Within r²SCAN+rVV10, a 3-atom Sb cluster on TiN(111), with a full layer of NH in the places of the next N (lowest form found, unreacted with the surface) (remark: this method missed its lab check; a lower flat form between the capping groups may have been missed; the intact adatom is only metastable; an idealized termination) is found to have an average adatom–adatom binding energy per atom of the cluster, isolated-adatom reference (positive = attractive) of 1.54 eV and a binding energy of one atom to the rest of the adsorbed cluster, relative to an isolated adatom (positive if bound) of 2.28 eV.

gaseous MoCl4(OMe) (name: tetrachloro(methoxo)molybdenum) was studied in CCSD(T)//ωB97X-D3(BJ) (remark: not checked against measurements; a large triples correction), where its first vertical ionization energy equals 8.81 eV.

The band of the O-H stretch of hydrogen-bonded OH bonded to Si (one mode per cell) at the reacting site after the step O-HfCl3* + O → O-HfOCl2* + Cl (earlier: HfCl4 binds at O-H and loses Cl as HCl) on α-cristobalite SiO2(101) surface with 4.9 single silanol groups per nm² (1.6 nm² surface cell) was studied in rev-vdW-DF2 (remark: not checked against measurements; the product may have lower forms), where its infrared band strength per cell for out-of-plane polarisation equals 220 km/mol.

Within LAK on r²SCAN geometries, an O atom (bonded to 1 In and 2 Ga; 2.69 Å from the defect) at an O vacancy holding one H (charge -1; as H on metal; the missing O was bonded to 1 In and 2 Zn; nearest metals Zn at 1.8 Å, In at 1.9 Å, Zn at 1.9 Å, In at 3.1 Å and Ga at 3.5 Å) in a-In–Ga–Zn–O with cation ratio In:Ga:Zn = 3:1:2 (remark: such values missed their lab check; a learned potential made the glass; it may ionize in a larger cell; metals trap two of the electrons, and in HSE06 such forms are almost never as stable as charge +1) is found to have an electric quadrupole coupling constant C_Q of the O-17 nucleus of 4.37 MHz.

Within harmonic transition-state theory on RPBE//rev-vdW-DF2, the surface reaction Si2Cl6* → SiCl2SiCl3* + Cl* over CoSi(100) (Co/Si termination) at a Me-amd coverage of 2.6 per nm² (1.56 nm² cell, Me-amd: N,N'-dimethylacetamidinate) (remark: the saddle has no imaginary mode on a rigid slab; may be too fast, as any rise to the separated fragments isn't counted) is found to have a log₁₀ of the reaction probability per gas-surface collision at 300 °C, without blocking by the layer of -25.4.

Rh_Si at the 60° perfect dislocation in Si [No. 227] (Burgers vector 1/2⟨110⟩, line along ⟨110⟩, glide plane (111), core structure: glide set, with a 5/7 ring and its core atoms paired along the line, one defect per 15.4 Å of line) was studied in dielectric-dependent r²SCAN hybrid on r²SCAN geometries (remark: the same calculation in r2SCAN missed its lab check), where its dislocation binding energy with the Fermi level at the middle of the band gap, positive if attractive, defect charge +1 in the bulk and -1 at the dislocation core equals 1.25 eV.

the aqueous equilibrium [Sc(C2HO4)(H2O)5]²⁺ ⇌ [Sc(C2O4)(H2O)5]⁺ + H⁺ (ligand, in any protonation state: oxalate) was studied in PBE0-D3(BJ)/SMD//B3LYP-D4 with 12 explicit outer waters (remark: the same calculation in ωB97M-V/SMD missed its lab check; the method's mean absolute error on like measurements is 2.2 log units), where its pKa (25 °C) equals -4.5.

The reaction C=C + NH3 → C(NH2)-CH of one molecule with one C=C bond in amorphous C96H54 (a-C:H, [H] = 36 at.%) (1.32 Å C=C, a typical choice, attacked end bonded to 3 C, other end bonded to 3 C lying at 116° and 126° to the bond) was studied in transition-state theory on r²SCAN+rVV10 (remark: not checked against measurements; the glass is a bond-switching model; no tunnelling or back reaction), where its log10 prefactor (s⁻¹, incl. ZPE term, 900 °C) equals 11.4.

the bimolecular gas-phase exchange WH2F4 + AlH3 → WH3F3 + AlH2F was studied in transition-state theory with Eckart tunneling on ωB97M-V//ωB97X-D3(BJ) (remark: not checked against measurements; in ωB97M-V at 300 °C it's limited by collisions, so only an upper bound; part of the path wasn't followed, so the barrier may be higher; overstated, as the saddle lies below the reactants; the pair may be trapped as a complex), where its log10(k∞/k_coll) at 100 °C equals 0.0, its log10(k∞/k_coll) at 200 °C equals 0.0, its log10(k∞/k_coll) at 300 °C equals -0.1 and its log10(k∞/k_coll) at 400 °C equals -0.5.

Within ωB97M-V/SMD//B3LYP-D4, the aqueous cleavage of the Ge-O bond of GeH2(GeH3)-OH (a cluster model of germanium) by water (neat H₂O, associative path, 3 added explicit H₂O) (remark: this method missed its lab check; the change with temperature is unreliable) is found to have a Gibbs free energy of activation ΔG‡ at 80 °C for the greatest climb from the reactants or any previously reached minimum of 110.3 kJ mol⁻¹, a log10 of the Eyring rate constant per bond (s⁻¹) in pure water at 80 °C of -3.4, a Gibbs free energy of activation ΔG‡ at 160 °C for the greatest climb from the reactants or any previously reached minimum of 122.8 kJ mol⁻¹ and a log10 of the Eyring rate constant per bond (s⁻¹) in pure water at 160 °C of -1.8.

Within CCSD(T) with measured sublimation enthalpies and rev-vdW-DF2's formation energy of the solid, the reaction WBr5(g) + 9 SiH3Cl(g) → WSi2(s) + 5/2 SiBr2(g) + 9/2 SiCl2(g) + 27/2 H2(g) is found to have an enthalpy of reaction at 298 K of 5.26 eV.

Within G₀W₀@r²SCAN + r²SCAN relaxation energies, an Ir dopant on a Ta site (Ir_Ta) in Ta3N5 [No. 63] (Wyckoff position 8f, coordinated by 6 N at 2.09 Å on average) (remark: spin-orbit coupling matters here, and is left out; less sure for a partly filled d or f shell; not converged with the cell's size; not checked against measurements) is found to have a (3+/1+) thermodynamic transition level above the valence band edge of 0.66 eV and a (1-/2-) thermodynamic transition level above the valence band edge of 1.42 eV.

Within PW6B95-D3(BJ)//ωB97X-D3(BJ), the gas-phase formation of TaBr2F3 and HBr from TaBr3F2 and HF by protonolysis (remark: the same calculation in ωB97M-V missed its lab check on transition metals' reaction enthalpies) is found to have an enthalpy change of the reaction at 298 K of -25.5 kJ mol⁻¹.

Within LAK on r²SCAN geometries, an In atom (with a share of the trapped electrons; neighbours O at 2.11, 2.14, 2.28, 2.29 and 2.47 Å; nearest metal Ga at 2.69 Å; 2.0 Å from the defect) at an O vacancy holding one H (charge -1; as H on metal; the missing O was bonded to 3 In and 1 Ga; nearest metals Ga at 1.7 Å, In at 2.0 Å, In at 2.4 Å, In at 2.7 Å and In at 2.9 Å) in amorphous In-Ga mixed oxide with a molar In-to-Ga ratio of 1:1 (remark: such values missed their lab check, which had only other elements; a learned potential made the glass; the structure isn't a minimum in HSE06; it may ionize in a larger cell; metals trap two of the electrons, and in HSE06 such forms are almost never as stable as charge +1) is found to have a ¹¹⁵In C_Q of 307 MHz and an EFG asymmetry parameter η of 0.53.

the gas-phase abstraction Al(CH3CH(CH3)O)(CH3)2 + NH2 -> Al(CH3CH(CH2)O)(CH3)2 + NH3 was studied in ωB97X-D3(BJ), where its Hirshfeld partial charge on the Al atom of the first product equals 0.60 e, its length of the newly formed N–H bond in the second product equals 1.01 angstrom, its MBO of the newly formed N–H bond in product 2 equals 1.00 and its Hirshfeld partial charge q(N) in the second product equals -0.33 e.

Within DFT (r2SCAN), a free-standing 0.46 nm diameter [110] nanowire of Pt2Si [I4/mmm] (6 atoms per repeat, as Pt4Si2) (remark: partly reconstructed from the ideal cut; another spin state competes) is found to have a N(EF) of 0.430 states/(eV atom).

MoCp2Cl2 adsorbed on Mo(110) precovered with 11.4 Si per nm² (supercell area of 1.75 nm²) was studied in r²SCAN+rVV10//rev-vdW-DF2 (remark: the same calculation in rev-vdW-DF2 missed its lab check on clean surfaces; the surface itself rearranges), where its adsorbate binding energy (negative = attractive) equals -1.48 eV.

An O atom (in C2H7O3Sn; bonded to C and Sn, and to Zn of the surface; accepting an H bond from O) of the adsorbed product of the step O-Sn(OMe)3* + H2O → O-Sn(OH)(OMe)2* + MeOH (earlier: Sn(OMe)4 monomer binds at O-H and loses OMe as MeOH) on OH-terminated amorphous InGaZnO4 (6.9 OH nm⁻²) (θ = 0.86 nm⁻²) was studied in HSE06 ΔSCF on r²SCAN+rVV10 geometries (remark: not checked against measurements; one small patch, and a learned potential made the glass; the surface is metastable, as it has a lower form; the product may have lower forms), where its core-level O 1s binding-energy shift (relative to O bonded to C and Sn in gaseous Sn(OMe)4) equals -0.82 eV.

A freestanding [0001]-oriented nanowire, 0.65 nm in diameter, of Ta2N [No. 164] (modeled as a periodic Ta8N4 cell of 12 atoms) was studied in DFT (r2SCAN) (remark: magnetic here, unlike the bulk, perhaps spuriously), where its mean bond-length relaxation (d_relaxed − d_ideal)/d_ideal from the ideal cut equals -4.3 % and its largest center-to-center distance between atoms across the nanowire equals 5.0 angstrom.

In on Ga's site next to Mn on Ga's site in wurtzite GaN [P63mc] (charge +2, spin 1, about C1 symmetry, nucleus: Ga with 4 N at 1.92 to 2.05 Å, 3.21 Å from the atom with the most spin) was studied in hybrid DFT (HSE06) (remark: the isotropic part lacks core polarization), where its isotropic hf interaction constant a of ⁶⁹Ga equals 25.3 MHz and its b(⁶⁹Ga) (axial hf term, A∥ = a + 2b) equals 1.87 MHz.

An O atom (bonded to 4 In; 3.51 Å from the defect) at interstitial H (charge +1; as a hydroxyl; nearest metals In at 2.6 Å, In at 2.7 Å, In at 2.8 Å, Zn at 3.0 Å and In at 3.1 Å) in amorphous In-Zn mixed oxide with a molar In-to-Zn ratio of 1:1 was studied in DFT (r2SCAN) (remark: such values missed their lab check; a learned potential made the glass), where its electric quadrupole coupling constant C_Q of the O-17 nucleus equals -1.49 MHz and its EFG asymmetry parameter η equals 0.79.

interstitial oxygen near the interface between amorphous Al2O3 and the underlying amorphous SiO2 (0.5 Å into the amorphous Al2O3 from interface 2, bonded to 1 O + 1 Si at charge +1, bonded to 1 Al + 1 Si at charge -2, Fermi level at the VBM of amorphous Al2O3, against O2 molecules) was studied in HISS (remark: one site in one model; the defect moves or rebonds away from this site; not checked against measurements), where its E^f (q = -1) equals 3.87 eV and its E^f (q = -2) equals 6.54 eV.

Within DD-r²SCAN, the Si-Zn pair (Si_Al–Zn_Al) in wurtzite AlN [No. 186] (lowest-energy configuration for each charge state) (remark: not checked against measurements) is found to have a (1+/0) thermodynamic transition level above the valence band edge of 0.92 eV, a pressure coefficient of ε(+1/0) − EV of -3 meV/GPa and a pressure derivative of the (+1/0) level depth below the conduction-band minimum of 47 meV/GPa.

Bismuth as a solute on the (100) face of Cu [No. 225] (unreconstructed vicinal (9 -1 1) surface, steps along [011], terrace width 11.4 Å, one Bi per 7.6 Å of step length, Bi adatom at a terrace site) was studied in DFT-PBEsol, where its height relative to the unrelaxed terrace equals 1.88 angstrom and its shortest bismuth-copper distance equals 2.63 angstrom.

Within r²SCAN+rVV10, the band of the C-H stretch of CH bonded to two C and Rh (the lower in wavenumber of 2 such; one mode per cell) at the reacting site before the step C5H5* + H* → CpH (earlier: CpH dissociates at a bond to H) on Rh(111) (clean) (1.0 nm² surface cell) (remark: not checked against measurements) is found to have an infrared band strength per cell for out-of-plane polarisation of 0.2 km/mol.

Within harmonic transition-state theory on rev-vdW-DF2, the surface dissociation step Al(CH3)2ClF* + * → Al(CH3)2Cl* + F* on Al/Ru-terminated RuAl(110) (remark: this method missed its lab check on barriers; an adsorbate has partly split; only an estimate, as no saddle converged) is found to have a log10 of the forward rate coefficient in s⁻¹ at 200 °C of 4.8, a log10 of the forward rate coefficient in s⁻¹ at 300 °C of 6.4 and a log10 of the forward rate coefficient in s⁻¹ at 400 °C of 7.5.

an extra Y atom in amorphous AlN (Fermi level at mid-gap) was studied in DD-PBE0 on r²SCAN geometries (remark: not checked against measurements; a learned potential made the glass), where its charge state with the lowest formation energy equals 1 e.

Within DFT (r2SCAN), an O atom (neighbours Zn at 1.83 Å (which has 3 O), In at 2.19 Å (6 O), In at 2.25 Å (5 O); 2.84 Å from the defect) at an O vacancy (charge +1; the missing O was bonded to 2 In, 1 Ga and 1 Zn; nearest metals Zn at 1.9 Å, Ga at 2.0 Å, In at 2.5 Å, In at 2.7 Å and Ga at 3.2 Å) in a-In–Ga–Zn–O with cation ratio In:Ga:Zn = 4:1:1 (remark: not checked against measurements; a learned potential made the glass; the structure isn't a minimum in HSE06; this form is never the stable one in HSE06) is found to have a Fermi contact coupling A_iso of ¹⁷O of -22.2 MHz, a smallest-magnitude principal value of the ¹⁷O hyperfine tensor of -9.8 MHz, a ¹⁷O HFC tensor principal value of intermediate magnitude of -10.5 MHz and a largest-magnitude principal value of the ¹⁷O hyperfine tensor of -46.2 MHz.

The band of the Hf-N stretch of NH2 bonded to Hf (one mode per cell) at the reacting site before the step N-Hf(NH2)(NEtMe)2* + NH3 → N-Hf(NH2)2(NEtMe)* + HNEtMe (earlier: Hf(NEtMe)4 binds at N-H and loses NEtMe as HNEtMe, then NH3 replaces the grafted group's NEtMe with NH2, releasing HNEtMe) on β-Si3N4(0001) with 6.0 NH2/nm² and 6.0 NH/nm² (1.5 nm² surface cell) was studied in r²SCAN+rVV10, where its average length of the bonds undergoing the stretching vibration equals 2.102 angstrom and its Cartesian force constant of the bonded pair projected onto the bond axis equals 13.5 eV/Å².

Within rev-vdW-DF2, CH3CHCH2 on CO/Ir(211) at a precoverage of 7.3 CO/nm² (supercell area of 1.09 nm²) (remark: the layer rearranges into a higher form than its reference, and a lower one may exist; the layer has a lower arrangement that the search missed) is found to have a shortest C-Ir distance (adsorbate C, surface Ir) of 2.12 angstrom, a longest C-H bond length in the adsorbate of 1.11 angstrom and a largest C-C bond length inside the adsorbate of 1.52 angstrom.

The N-Sc pair (N_O–Sc_Hf) in ferroelectric orthorhombic HfO2 (defect charge +3, S = 1/2, O position (3 × Hf, d_avg = 2.10 Å), ~C1 point symmetry) was studied in DD-PBE0 on HSE06 geometries (remark: the electron may be partly the host's own), where its total spin-up minus spin-down population of the Hf atoms equals 0.02 electrons, its total spin-up minus spin-down population of the N atoms equals 0.56 electrons, its total spin-up minus spin-down population of the O atoms equals 0.41 electrons and its total spin-up minus spin-down population of the Sc atoms equals 0.01 electrons.

Within RPBE//rev-vdW-DF2, the reaction Ni(CH2CHCH2)(Cp)* → Ni(Cp)* + CH2CHCH2* on Ni/Si-terminated NiSi(111) precovered with 5.2 Cl per nm² (supercell area of 1.16 nm²) (remark: the layer rearranges into a higher form than its reference, and a lower one may exist; the search may have missed a lower arrangement of the layer) is found to have a transition-state energy referenced to the vapor-phase reactant of 2.28 eV.